Calculated properties

We ran PET-OMAD-S (machine-learned potential) on nickel nitride (Ni3N) (space group P6_322, #182) ((10-10) biaxial strain, ε = +1.2%) (remark: without LO-TO splitting) and found that its highest phonon wavenumber at q = 0 (without LO–TO splitting) is 628 1/cm.
We ran PET-OMat-S (machine-learned potential) on the Pd-Ni-Ga compound PdNi2Ga (space group P4/mmm, #123) ((110) in-plane biaxial strain of +1.6%, no out-of-plane cell relaxation) (remark: without LO-TO splitting) and found that its highest phonon wavenumber at q = 0 (without LO–TO splitting) is 234 1/cm.
When the Mg-Lu-Cu compound MgLuCu2 (space group Fm-3m, #225) is calculated with DFT-HSE06 (remark: without LO-TO splitting), the highest phonon wavenumber at q = 0 (without LO–TO splitting) is 229 1/cm.
We ran DFT-PBEsol on Pb5S2Se2Te (space group R3m, #160) (under uniaxial strain of +2% in the [0001] direction) (remark: without LO-TO splitting) and found that its highest phonon wavenumber at q = 0 (without LO–TO splitting) is 218 1/cm.
We ran PET-OMat-S (machine-learned potential) on YZr3 (space group P-6m2) (remark: without LO-TO splitting) and found that its highest phonon wavenumber at q = 0 (without LO–TO splitting) is 166 1/cm.
We ran DFT-PBEsol on CrS2 (space group Pa-3) (remark: without LO-TO splitting) and found that its highest phonon wavenumber at q = 0 (without LO–TO splitting) is 348 1/cm.
We ran PET-OMat-S (machine-learned potential) on orthorhombic VIr (under uniaxial strain of -1.2% in the [010] direction) (remark: without LO-TO splitting) and found that its highest phonon wavenumber at q = 0 (without LO–TO splitting) is 309 1/cm.
We ran PET-MAD-S 1.6 (machine-learned potential) on potassium tin hafnium selenide (K2SnHfSe4) (space group P2/m, #10) ([100]–[010] shear strain: +1.12%) (remark: without LO-TO splitting) and found that its highest phonon wavenumber at q = 0 (without LO–TO splitting) is 190 1/cm.
We ran DFT-PBEsol on the Nb-Pt compound Nb3Pt2 (space group I4/mmm, #139) (remark: without LO-TO splitting) and found that its highest phonon wavenumber at q = 0 (without LO–TO splitting) is 242 1/cm.
We ran DFT-PBEsol on CaGa2S3Se (space group P1, #1) (remark: without LO-TO splitting) and found that its highest phonon wavenumber at q = 0 (without LO–TO splitting) is 370 1/cm.
When SrZnC2O6 (space group R-3, #148) ((10-10) biaxial strain, ε = +1.5%) is calculated with r²SCAN+D3(BJ) (remark: without LO-TO splitting), the highest phonon wavenumber at q = 0 (without LO–TO splitting) is 1422 1/cm.
When GaAlAsSb (space group Pmc2_1, #26) is calculated with PBEsol+D3(BJ) (remark: without LO-TO splitting), the highest phonon wavenumber at q = 0 (without LO–TO splitting) is 363 1/cm.
We ran DFT-r2SCAN on YP5 (space group P21/m) (+1.6% uniaxial strain along [010]) (remark: without LO-TO splitting) and found that its highest phonon wavenumber at q = 0 (without LO–TO splitting) is 501 1/cm.
When barium lanthanum ruthenium oxide (Ba2LaRuO6) (space group R-3, #148) (under uniaxial strain of +1% in the [0001] direction) is calculated with DFT-HSE06 (remark: not the ground state; without LO-TO splitting), the highest phonon wavenumber at q = 0 (without LO–TO splitting) is 759 1/cm.
We ran N12 on RbB2NbO6 (space group R-3, #148) (using the KB2NbO6 cell parameters) (remark: without LO-TO splitting) and found that its highest phonon wavenumber at q = 0 (without LO–TO splitting) is 1270 1/cm.
When 1T-TaTe2 (space group P-3m1) is calculated with vdW-DF2 (remark: without LO-TO splitting), the highest phonon wavenumber at q = 0 (without LO–TO splitting) is 185 1/cm.